Task: estimate the r2SCAN result for Ti substituting for Zr (3-fold site) in Zr3AlC2 MAX phase in P63/mmc (1 in 24).
Answer: ΔE_sub 0.1 eV

Task: estimate the LDA result for Si incorporated on the B sublattice (SiB) in B2F8Sr in C2/m (substituted fraction x = 1/8) (remark: doubtful: it includes the strain energy of another functional's geometry).
Answer: ΔE_sub 2.5 eV

Q: What does LDA give for Sb incorporated on the Os sublattice (SbOs) in Cl4Os in Cmmm (substituted fraction x = 1/6) (remark: doubtful: it includes the strain energy of another functional's geometry)?
A: The ΔE_sub is -1.2 eV.

Q: What does revTPSS give for Cd incorporated on the Hg sublattice (CdHg) (site 2 of 3) in Hg3Se5Zn2 in Cm (substituted fraction x = 1/9) (remark: doubtful: it includes the strain energy of another functional's geometry)?
A: The ΔE_sub is -0.8 eV.

Task: estimate the LDA result for In incorporated on the Si sublattice (InSi) in P4SiSnZn2 in I-4 (substituted fraction x = 1/5) (remark: doubtful: it includes the strain energy of another functional's geometry).
Answer: ΔE_sub 1.1 eV

Q: What does r2SCAN give for Co incorporated on the Ni sublattice (CoNi) (5-fold site) in Ge3Ni2Sc in Fmmm (substituted fraction x = 1/8)?
A: The ΔE_sub is 0.4 eV.

Task: estimate the LDA result for N incorporated on the S sublattice (NS) (next to 3 Cu and 1 Ge) in Cu2GeS3 in Imm2 (substituted fraction x = 1/15) (remark: doubtful: it includes the strain energy of another functional's geometry).
Answer: ΔE_sub 1.5 eV

Task: estimate the HSE06 result for Al substituting for Zn (site 2 of 4) in Hg2Zn2S3Te in Pm (1 in 8) (remark: doubtful: it includes the strain energy of another functional's geometry).
Answer: ΔE_sub 0.2 eV

Q: What does r²SCAN+SOC give for Cd substituting for Au (next to 4 Ag, 2 Au and 6 Zn) in Au5Ag2Zn5 in C2/m (1 in 15) (remark: doubtful: it includes the strain energy of another functional's geometry)?
A: The ΔE_sub is 0.5 eV.

Task: estimate the SevenNet-l3i5+D3(BJ) (machine-learned potential) result for In substituting for Sn in BaSnO3 in Imma (1 in 6) (remark: doubtful).
Answer: ΔE_sub 1.8 eV

Task: estimate the PET-OMat-S (machine-learned potential) result for As incorporated on the Ge sublattice (AsGe) in Al3Ca3Ge2Pd in P31m (substituted fraction x = 1/6).
Answer: ΔE_sub -0.8 eV

Q: What does PBEsol give for Sn incorporated on the Ga sublattice (SnGa) in Co3GaHf3 in Cmcm (substituted fraction x = 1/6)?
A: The ΔE_sub is 0.7 eV.

Task: estimate the BEEF-vdW result for Bi incorporated on the Nb sublattice (BiNb) (next to 3 S and 3 Se) in Nb2S7SeSn2 in P3m1 (substituted fraction x = 1/6) (remark: doubtful: it includes the strain energy of another functional's geometry).
Answer: ΔE_sub 2.6 eV

Q: What does HSE06+D3(BJ) give for Sb incorporated on the S sublattice (SbS) (site 2 of 5) in Hf2S5Se3Sn2 in Pm (substituted fraction x = 1/10) (remark: doubtful: it includes the strain energy of another functional's geometry)?
A: The ΔE_sub is 3.6 eV.

Task: estimate the r2SCAN result for Ir incorporated on the Pt sublattice (IrPt) (site 4 of 4) in CuPt9Sn2 in P4/mmm (substituted fraction x = 1/18).
Answer: ΔE_sub 0.7 eV

Q: What does AM05 give for Bi incorporated on the vanadium sublattice (Bi_V) in 211 MAX phase AlCV2 (substituted fraction x = 1/16) (remark: doubtful: it includes the strain energy of another functional's geometry)?
A: The ΔE_sub is 6.3 eV.